Calculations on the added Co atom (originally bonded to 3 Co) carrying 2 Cl and 2 CO on Co(0001) with an adatom (1.31 nm² cell) with r2SCAN+rVV10 (remark: a state may be metastable) yield a Bader atomic charge of Co of 0.62 e, a combined Bader charge of the ligands of -2.03 e, an outward relaxation of the Co atom of 0.28 Å, a shortest Co-surface bond distance, d_min of 2.42 Å and a number of bonds still linking the Co atom to the surface of 3.
Calculations on a top Co atom (originally bonded to 5 Cl) carrying 1 PEt3 on CoCl2(10-14) (1.49 nm² cell) with r2SCAN+rVV10 (remark: another spin state is close in energy) yield a Bader atomic charge of Co of 1.12 e, a combined Bader charge of the ligands of 0.24 e, an outward relaxation of the Co atom of 0.35 Å, a shortest Co-surface bond distance, d_min of 2.41 Å and a number of bonds still linking the Co atom to the surface of 5.